First-principles data

Within PET-OMat-S (machine-learned potential), the (11-20) surface of ZnSnBi2 in R3m (6.9 Å film) is found to have a surface energy of 0.3 J/m^2.
Within r2SCAN, the (0 1 0) surface plane of WMoO4 in Cmmm (10.5 Å thick film) (remark: doubtful: it includes the strain energy of another functional's geometry) is found to have a surface energy of 1.6 J/m^2.
The (1 0 0) surface plane of IrPdSi2 in Pmn2_1 (5.2 Å thick film) was studied in PET-MAD-S 1.6 (machine-learned potential), where its surface energy equals 1.9 J/m^2.
The (1 0 0) surface plane of TiO2(B) in C2/m (11.8 Å thick film) was studied in PET-OMat-S (machine-learned potential), where its surface energy equals 0.7 J/m^2. Experimentally, TiO2 (rutile, P42/mnm) has a mean surface energy of 2.2 J/m² (calorimetry).
The (1 0 0) surface plane of CdZn2S3 in I-4m2 (3.9 Å thick film) was studied in PBE+U (remark: doubtful: it includes the strain energy of another functional's geometry), where its surface energy equals 0.3 J/m^2.
The (0 0 1) surface plane of ZrGeO4 in I4_1/a (5.3 Å thick film) was studied in optB88-vdW (remark: doubtful: it includes the strain energy of another functional's geometry), where its surface energy equals 1.3 J/m^2.
Within PET-OMat-S (machine-learned potential), the (110) surface of SnGeSeTe in P4mm (5.9 Å film) is found to have a surface energy of 0.1 J/m^2.
The (1 1 1) surface plane of Cs2SnI6 double perovskite (7.0 Å thick film) was studied in PET-MAD-S 1.6 (machine-learned potential), where its surface energy equals 0.1 J/m^2.
The (11-20) surface plane of Al2GaAs3 in P3m1 (6.0 Å thick film) was studied in SCAN (remark: doubtful: it includes the strain energy of another functional's geometry), where its surface energy equals 0.9 J/m^2.
Within PBEsol, the (010) surface of C54 TiSi2 in Fddd (8.3 Å film) (remark: doubtful: it includes the strain energy of another functional's geometry) is found to have a surface energy of 2.1 J/m^2.
The (1 0 0) surface plane of Ti4O5 in I4/m (10.0 Å thick film) was studied in LDA (remark: doubtful: it includes the strain energy of another functional's geometry), where its surface energy equals 1.8 J/m^2.
Within WC, the (1 0 0) surface plane of marcasite-type FeSe2 (16.5 Å thick film) (remark: doubtful: it includes the strain energy of another functional's geometry) is found to have a surface energy of 1.8 J/m^2.